DFT results

monoclinic O2Zr, La_{Zr} center, charge -1, atom: Zr with 7 O at 1.98 to 2.27 Å, 4.0 Å from the defect | r2SCAN ΔSCF (remark: such values missed their lab check, which had only other elements) | Zr 3d core-level shift relative to the perfect crystal -0.30 eV | initial-state contribution to the Zr 3d core-level shift relative to the perfect crystal -0.30 eV | final-state relaxation contribution to the Zr 3d BE shift from the perfect-lattice value 0.00 eV